(110) face of silicon capped with hydrogen atoms, reaction Si2H6(g) + H* → SiH3* + SiH4(g) (exchange with a surface group; the molecule's Si atom gives one of its own H atoms to the leaving group, and takes the surface's) at a surface Si atom, surface supercell of 1.25 nm² | ωB97M-V//r2SCAN+rVV10 with a CCSD(T) cluster correction (remark: not checked against measurements) | adsorption energy before reaction (negative if bound): -0.27 eV | reaction energy (from the separated reactants to the separated products): -0.26 eV | reaction energy (from the separated reactants to the adsorbed products, before desorption): -0.45 eV | desorption energy of the gaseous product: 0.19 eV
alpha-cristobalite SiO2 (101) surface bearing 4.9 F per square nanometre, ligand transfer F* + Al(CH3)3 → CH3* + AlF(CH3)2, which hands CH3 to a top Si atom (originally bonded to 3 O and 1 F), cell area 1.63 nm² | ωB97M-V//r2SCAN+rVV10 with a CCSD(T) cluster correction (remark: not checked against measurements) | adsorption energy before reaction (negative if bound): -0.46 eV | reaction energy (from the separated reactants to the separated products): -0.74 eV | reaction energy (from the separated reactants to the adsorbed products, before desorption): -1.40 eV | desorption energy of the gaseous product: 0.66 eV